gas-phase dissociation Rh(iPr-amd)(CO) → Rh(CO) + iPr-amd, iPr-amd: N,N'-diisopropylacetamidinato | ωB97M-V//ωB97X-D3(BJ) (remark: not checked against measurements) | bond dissociation energy D_0 3.14 eV
reaction CClI2(g) → CClI(g) + I(g) | CCSD(T)//ωB97X-D3(BJ) (remark: not checked against measurements) | bond dissociation energy D_0 1.69 eV